Simulation summary

the reaction Al(N(CH3)2)3Cl* → Al(N(CH3)2)3* + Cl* on Al-terminated NiAl(100) was studied in rev-vdW-DF2 (remark: this method missed its lab check; DFT didn't follow the whole path), where its activation barrier from the adsorbed reactant equals 0.53 eV.
Within rev-vdW-DF2, *CH3C(O)2CHC(O)O → *CH3C(O)2CHCO + *O over Rh(100) (remark: this method missed its lab check) is found to have an activation barrier from the adsorbed reactant of 1.05 eV.
the elementary step Ta(CH3)3Cl2* → Ta(CH2)(CH3)2Cl2* + H* on the Al termination of Al3Ta(110) at 17.9 nm⁻² Ta precoverage (1.4 nm² cell) was studied in rev-vdW-DF2 (remark: this method missed its lab check on clean surfaces' barriers; it may split as it lands), where its activation barrier from the adsorbed reactant equals 0.26 eV.
*CH3CH2I → *CH2CH2I + *H over Pt(111) was studied in rev-vdW-DF2 (remark: this method missed its lab check; further bonds break past the saddle), where its activation barrier from the adsorbed reactant equals 0.26 eV and its energy of the transition state relative to the gas-phase reactant equals -0.95 eV.
Within rev-vdW-DF2, the reaction Ru(acac)2(CO)2* → Ru(acac)(CO)2* + acac* on Al/Ru-terminated RuAl(110) (acac: acetylacetonate) (remark: this method missed its lab check; DFT didn't follow the whole path) is found to have an activation barrier from the adsorbed reactant of 0.67 eV and an energy of the transition state relative to the gas-phase reactant of -2.43 eV.
Within r2SCAN+rVV10//rev-vdW-DF2, SiH3Cl(ads) → SiH3(ads) + Cl(ads) on iPr-amd-precovered (1.3 nm⁻²) Ni/Si-terminated NiSi(111) (1.54 nm² cell, iPr-amd: N,N'-diisopropylacetamidinate) (remark: the same calculation in rev-vdW-DF2 missed its lab check on clean surfaces' barriers; an adsorbed state may be short-lived; only an estimate, as no saddle converged) is found to have an activation barrier from the adsorbed reactant of 0.02 eV.
Al(C2H5)Cl2(ads) → AlCl2(ads) + C2H5(ads) on Al/Cu-terminated θ CuAl2(101) was studied in r2SCAN+rVV10//rev-vdW-DF2 (remark: the same calculation in rev-vdW-DF2 missed its lab check), where its activation barrier from the adsorbed reactant equals 0.81 eV and its energy of the transition state relative to the gas-phase reactant equals -0.91 eV.
the reaction Ru(Me-amd)2(CO)2* → Ru(Me-amd)(CO)2* + Me-amd* on Ru(10-15) precovered with 1.8 Me-amd per nm² (1.69 nm² cell, Me-amd: N,N'-dimethylacetamidinate) was studied in RPBE//rev-vdW-DF2 (remark: the barrier may be far too high, as the path may not begin at the reactant's lowest pose; the reactant is unbound in this method, so this means little; the top lies below the separated reactants or products), where its activation barrier from the adsorbed reactant equals -0.07 eV.